Calculated properties

Calculations on MoO2Cl2 adsorbed on a full inhibitor layer of hexafluoroacetylacetone (enol) (bound by Hhfac → C5HO2F6* + ½ H2; 2.6 per nm²), less one molecule per cell, on bare Mo(110) slab (cell footprint 1.54 nm², gas pressure set to 10 Pa) with transition-state theory on rev-vdW-DF2//r2SCAN+rVV10 (remark: not checked against measurements; with estimated vibrations) yield a log₁₀ of the equilibrium fractional surface coverage of the undissociated molecule at 400 °C, reactions excluded of 0.0.
With transition-state theory on r2SCAN+rVV10, we obtain for tetrakis(dimethylamido)hafnium adsorbed on a full inhibitor layer of butanoic acid (bound by nPrCOOH → C4H7O2* + ½ H2; 6.3 per nm²), less one molecule per cell, on bare Ru(0001) slab (cell footprint 1.57 nm², gas pressure set to 10 Pa) (remark: not checked against measurements; with estimated vibrations) a log₁₀ of the equilibrium fractional surface coverage of the undissociated molecule at 250 °C, reactions excluded of -10.2.